We ran r2SCAN+rVV10 on BiBrF2 (space group No. 164) and found that its ΔE_f is -1.96 eV atom⁻¹. We ran r2SCAN+D4 on AuI (space group No. 141) and found that its ΔE_f is -0.01 eV atom⁻¹. Measurements on AuI (P42/ncm) find a formation enthalpy of 0.2 kcal/mol (298 K).